First-principles data

formula, space group, method, calculated band gap [eV]
Nb14RuPt, "Cmmm, no. 65", r²SCAN, 0.00